First-principles data

Task: estimate the r2SCAN+rVV10 result for the reaction O-H* + HfCp2Me2 → O-Hf(C5H5)Me2* + CpH (HfCp2Me2 = bis(cyclopentadienyl)dimethylhafnium) at a full inhibitor layer of acetic acid (bound by AcOH + OH* → C2H3O2* + H2O; 6.7 per nm²), less one molecule per cell, on a-HfO2 with an OH site density of 6.7 sites/nm² (1.19 nm² supercell) (remark: not checked against measurements; a surface atom is drawn up, over an unknown barrier; one patch of a glass that a learned potential made).
Answer: reaction energy before product desorption, relative to the separated reactants -0.48 eV and overall reaction energy, separated reactants to separated products -0.14 eV

Task: estimate the rev-vdW-DF2 result for the reaction CHCHC* → CCHC* + H* on Ir(211) (remark: not checked against measurements).
Answer: energy change of the surface reaction, each species adsorbed on its own 0.35 eV

Q: What does optB88-vdW//rev-vdW-DF2 give for the reaction CH3* → CH2* + H* on Al/Ni-terminated NiAl(110) precovered with 5.3 CH3 per nm² (surface cell area 0.94 nm²) (remark: not checked against measurements)?
A: The energy change of the surface reaction, each species adsorbed on its own is 0.24 eV.

Task: estimate the RPBE//r2SCAN+rVV10 result for the reaction O-H* + O-Sn(NMe2)3* → (O)2Sn(NMe2)2* + HNMe2 (later ligand exchange; following O-H* + Sn(NMe2)4 → O-Sn(NMe2)3* + HNMe2; the grafted Sn is bonded to two O of the surface) on amorphous InGaZnO4 surface bearing 6.9 OH groups per nm² (1.16 nm² surface cell) (remark: not checked against measurements; one patch of a glass that a learned potential made).
Answer: energy of reaction to the separated products, best of the sites examined 0.14 eV

Q: What does RPBE//rev-vdW-DF2 give for the decomposition of surface-bound CH3C(CH2)CH3 to surface-bound CH3C(CH2)CH2 and hydrogen adatom on Mo(110) (remark: not checked against measurements)?
A: The energy change of the surface reaction, each species adsorbed on its own is -0.74 eV.

Task: estimate the r2SCAN+rVV10//rev-vdW-DF2 result for the dissociation of adsorbed CH3CHCH into adsorbed CH2CHCH and H on the Hf/N-terminated HfN(100) surface (remark: not checked against measurements; the program warned about an electronic state).
Answer: energy change of the surface reaction, each species adsorbed on its own -0.45 eV

Q: What does optB88-vdW//rev-vdW-DF2 give for the reaction cyclo[C(CH(CH2)2)CCHC(CH3)(O)CCH]* + O* → cyclo[C(CH(CH)(CH2))CCHC(CH3)(O)CCH]* + OH* on Ru(10-15) (remark: not checked against measurements)?
A: The energy change of the surface reaction, each species adsorbed on its own is 0.01 eV.

Q: What does rev-vdW-DF2//r2SCAN+rVV10 give for the reaction O-H* + MoCp2H2 → O-MoH2(C5H5)* + CpH (MoCp2H2 = bis(cyclopentadienyl)dihydridomolybdenum) on hydroxylated m-ZrO2(-111) with 4.5 × 10¹⁴ bridging OH/cm² (1.33 nm² supercell) (remark: not checked against measurements)?
A: The reaction energy before product desorption, relative to the separated reactants is 0.19 eV, the overall reaction energy, separated reactants to separated products is 0.16 eV and the reaction energy for desorption of the gaseous product is -0.03 eV.

Task: estimate the r2SCAN+rVV10//rev-vdW-DF2 result for the conversion of Ta(CH3O)2(NH3)* to Ta(CH3OH)(CH3O)(NH2)* on N-terminated ε-TaN(10-11) (remark: this method puts whole depositions too far uphill).
Answer: energy change of the surface reaction, each species adsorbed on its own 0.42 eV

Q: What does rev-vdW-DF2 give for O transfer from adsorbed MoOCl2 to the Mo/Si-terminated tetragonal MoSi2(110) surface to give MoCl2* and O* (remark: this method puts whole depositions too far uphill)?
A: The energy change of the surface reaction, each species adsorbed on its own is 0.22 eV.

Task: estimate the RPBE//rev-vdW-DF2 result for the reaction Ru(acac)* → Ru* + acac* on Ru/Si-terminated CsCl-type RuSi(110) (acac: acetylacetonate) (remark: this method puts whole depositions too far uphill).
Answer: energy change of the surface reaction, each species adsorbed on its own 1.42 eV

Q: What does r2SCAN+rVV10//rev-vdW-DF2 give for the elementary reaction Si2H6* → SiH3SiH2* + H* on the Si-terminated (111) surface of C54-phase TiSi2 at a preadsorbed Br coverage of 8.8 nm⁻² (surface cell area 1.36 nm²) (remark: not checked against measurements; the surface itself rearranges; the layer rearranges into a higher form than its reference, and a lower one may exist; an adsorbed state may be short-lived; the layer has a lower arrangement that the search missed; the search may have missed a lower arrangement of the layer; may include a further rebuilding of the surface; the layer is metastable)?
A: The energy change of the surface reaction, each species adsorbed on its own is 0.31 eV.